Simulation summary

Compound & Symmetry & Case & Functional & Theoretical smallest direct gap [eV] \\
\hline
As₄Cl₄S₂SeTe & Cm & - & HSE06+D3 & 1.852 \\
1T-PtS₂ & P3̄m1 & +4.5% shear strain between [11-20] and [0001] & LDA & 0.674 \\